compound; symmetry; case; measured; theory; remark; result
high tridymite (SiO2); -; +1.2% (0001) biaxial strain; SiO2 (amorphous): electron mass 0.5 m_e (film, tunnelling effective mass, thermally grown thin oxide, Fowler-Nordheim tunnelling); PBEsol; -; electron effective mass m* 0.58 m_e
TiAl; #164; -; -; PBEsol; -; "average DOS within approximately ±0.2 eV of the Fermi level 0.746 states/eV per atom; ⟨v_F⟩ 3.782 10⁵ m/s; direction-averaged Drude plasma frequency 4.384 eV; intraband plasma energy for polarisation parallel to the basal plane 5.046 eV; ω_p ∥ c 2.598 eV; direction-averaged resistivity scaling figure of merit (ρ_0λ) 10.98 10⁻¹⁶ Ω m²"
PbSi2N4; Pm; -; -; GFN1-xTB (tight binding); doubtful; orientationally averaged effective hole mass (harmonic average) 2.912 m_e
Mo3Te; Fm-3m; -; -; LDA; -; theoretical band gap 0.00 eV